r2SCAN+U run on Fe2 O7 Yb2 [Fd3̄m] finished: ΔH_f = -2.39 eV/atom
r2SCAN+U+rVV10 run on Al2 Br8 Cu1 [C2/m] finished: ΔH_f = -1.02 eV/atom
r2SCAN+rVV10 run on In1 S2 Ti1 [P3m1] finished: ΔH_f = -1.19 eV/atom
r2SCAN+rVV10 run on Pb1 Rb2 S1 Te1 [P2₁/m] finished: ΔH_f = -0.99 eV/atom
r2SCAN+rVV10 run on Ba1 Cs1 S4 V1 [P2₁/m] finished: ΔH_f = -1.66 eV/atom
r2SCAN+rVV10 run on Cs3Li2Br5 [Imm2] finished: ΔH_f = -1.93 eV/atom
r2SCAN+rVV10 run on CsPb2GaCl8 [P-1] finished: ΔH_f = -1.58 eV/atom
r2SCAN run on Co2 Fe2 Ge1 [R3̄m] finished: ΔH_f = -0.13 eV/atom
r2SCAN run on Nb6 Sn1 Zn1 [Cmmm] finished: ΔH_f = -0.11 eV/atom
r2SCAN run on C1 Ca2 Ga2 Ru2 [C2/m] finished: ΔH_f = -0.43 eV/atom
r2SCAN run on Ta2NiPt [P4mm] finished: ΔH_f = -0.47 eV/atom
r2SCAN+rVV10 run on Ge4 Ni17 Se4 [P4mm] finished: ΔH_f = -0.28 eV/atom
r2SCAN run on Hf2 Rh1 V1 [P4/mmm] finished: ΔH_f = -0.52 eV/atom
r2SCAN+U run on H3 Mn2 Mo2 Na1 O10 [C2/m] finished: ΔH_f = -1.85 eV/atom
r2SCAN+rVV10 run on La2 Si1 Te1 [P4/mmm] finished: ΔH_f = -1.29 eV/atom
r2SCAN run on Ba3 In1 O9 Sb2 [P3̄m1] finished: ΔH_f = -2.33 eV/atom
r2SCAN+U run on CoV(PO4)2 [P21/m] finished: ΔH_f = -2.28 eV/atom
r2SCAN run on La3 Rh2 [R3̄c] finished: ΔH_f = -0.68 eV/atom
r2SCAN run on Fe2 Pt9 Sc1 [P4/mmm] finished: ΔH_f = -0.57 eV/atom
r2SCAN run on Mo3 Se3 Tl1 [P6₃/m] finished: ΔH_f = -0.59 eV/atom
r2SCAN run on B6 Ru1 Sc2 [Pbam] finished: ΔH_f = -0.84 eV/atom
r2SCAN run on O1 P4 Y5 [I4] finished: ΔH_f = -2.07 eV/atom
r2SCAN run on CaAu6Zn3 [P1] finished: ΔH_f = -0.33 eV/atom
r2SCAN run on C2 Eu1 K1 O6 [C2/c] finished: ΔH_f = -2.14 eV/atom